Crystal & Symmetry & System & Theory & Remark & Result & experiment \\
\hline
tetragonal strontium fluorotitanate (SrTiF$_{6}$) & P4$_{2}$/mcm, tetragonal & (102) slab & r2SCAN & - & surface energy 0.33 J/m² & - \\
monoclinic ordered CoSe$_{0.5}$S$_{1.5}$ & Pm, monoclinic & - & r2SCAN & - & computed band gap 0.00 eV & - \\
rhombohedral Ti$_{6}$PNS$_{13}$ & R3, rhombohedral & - & HSE06+D3 & - & density 3.09 g/cm³; energy above competing phases 121 meV/atom & - \\
A15 Mo$_{3}$Sn & Pm-3n, cubic & - & r2SCAN & - & net magnetic moment 0.00 μB per atom & - \\
trigonal Hf$_{2}$Pb$_{2}$B & P-3m1, trigonal & - & r2SCAN & - & density 11.31 g/cm³; cohesive energy 5.16 eV/atom; states at Fermi level 0.712 per eV per atom & - \\
orthorhombic Bi$_{3}$AlO$_{6}$ & Cmc2$_{1}$, orthorhombic & - & r2SCANh & - & computed band gap 3.80 eV & - \\
cubic KSr$_{3}$Ir$_{2}$Ta$_{2}$O$_{12}$ & Pn-3, cubic & - & r2SCAN & - & computed band gap 0.00 eV & - \\
tetragonal Al$_{2}$SF$_{4}$ & P4$_{2}$/n, tetragonal & - & DD-r2SCANH & - & computed band gap 7.51 eV & - \\
tetragonal KNaTl$_{2}$Te$_{4}$ & P4/mcc, tetragonal & - & r2SCAN+rVV10 & - & volume 32.6 Å³ per atom & - \\
monoclinic NaMnSi$_{2}$O$_{6}$ & C2/c, monoclinic & - & HSE06 & - & computed band gap 3.00 eV & - \\
ZrNi4Zn & F-43m & (210) surface, no spin & r2SCAN & - & surface energy 2.35 J/m² & - \\
trigonal Hg$_{2}$TaF$_{6}$ & P-31m, trigonal & - & r2SCAN+rVV10 & - & formation energy -2.66 eV per atom & - \\
hexagonal Co$_{2}$NbAl & P6$_{3}$/mmc, hexagonal & - & r2SCAN & - & density 7.24 g/cm³; energy above competing phases 164 meV/atom; cohesive energy 5.15 eV/atom; states at Fermi level 0.11 per eV per atom & - \\
orthorhombic SrHf$_{2}$(CN$_{2}$)$_{5}$ & Pmmm, orthorhombic & - & r2SCAN & - & volume 15.3 Å³ per atom & - \\
Y2BiO2 & I4/mmm & - & r2SCAN & - & shear modulus 37 GPa & - \\
rhombohedral AgW$_{19}$Te$_{6}$Se$_{32}$ & R3, rhombohedral & - & r2SCAN+rVV10 & - & computed band gap 0.00 eV & - \\
rhombohedral RePt$_{3}$ & R-3m, rhombohedral & - & r2SCAN & - & computed band gap 0.00 eV & - \\
CdPdSn2O6 & Cmmm & - & DD-r2SCANH with spin-orbit coupling & - & excess of the least direct gap over the band gap by DD-r2SCANH 0.95 eV & - \\
Hf11N12 & R-3m & - & r2SCAN & - & volume 11.8 Å³ per atom & - \\
orthorhombic Li$_{3}$Zn$_{2}$Be$_{2}$Al$_{3}$S$_{10}$ (100) surface & Pna2$_{1}$, orthorhombic & - & r2SCAN & - & surface energy 0.49 J/m² & - \\
SrLa3Sb2 & P4/nmm & - & r2SCAN+rVV10 & - & density 6.18 g/cm³; energy above competing phases 14 meV/atom; cohesive energy 4.45 eV/atom; states at Fermi level 0.82 per eV per atom & - \\
rhombohedral CaYSi$_{2}$Te$_{6}$ & R3, rhombohedral & - & RPBE & on (0001) & potential of zero charge in RPBE 1.04 V; double layer's capacitance in RPBE 13.3 μF/cm² & - \\
(As4S5)(S8)3 & P1 & - & r2SCAN+D4 & - & volume 27.4 Å³ per atom & - \\
LiPb3SiSe4Br3 & P-3 & (20-21) surface & r2SCAN & - & surface energy 0.19 J/m² & - \\
orthorhombic CuGaSeS & I2$_{1}$2$_{1}$2$_{1}$, orthorhombic & - & r2SCANh & - & computed least direct gap 1.66 eV; density 5.05 g/cm³; energy above competing phases 8 meV/atom & CuGaSeS (I-42d): optical gap = 1.92 eV (absorption) \\
orthorhombic BaSc$_{4}$Ru$_{2}$Pb & Cmcm, orthorhombic & - & r2SCAN+rVV10 & - & computed band gap 0.00 eV & - \\
trigonal TlGeAsO$_{6}$ & P321, trigonal & - & r2SCAN+rVV10 & - & volume 10.7 Å³ per atom & - \\
Ag8NbP7N16 & P-4 & - & r2SCANh & - & density 6.33 g/cm³ & - \\
monoclinic RbKCu$_{2}$Te$_{2}$ & P2/m, monoclinic & - & r2SCAN & - & computed band gap 0.86 eV & - \\
tetragonal RbAlTe$_{2}$ & I4/mcm, tetragonal & against: water & G₀W₀@r2SCAN & - & computed band gap by G0W0 3.42 eV & - \\
tetragonal HfPt$_{5}$Si & P4/mmm, tetragonal & - & r2SCAN & - & volume 15.8 Å³ per atom & - \\
NiPt & P3m1 & - & r2SCAN & - & density 15.76 g/cm³; energy above competing phases 70 meV/atom; cohesive energy 5.23 eV/atom; states at Fermi level 0.68 per eV per atom & - \\